Calculated properties

## 2H-silicon carbide in #186, starting from the wurtzite structure
r2SCAN+rVV10 results
remark: doubtful: it includes the strain energy of another functional's geometry
formation enthalpy: -0.36 eV/atom
experimental value: SiC (phase not stated): formation enthalpy = -65.3 kJ/mol (298 K)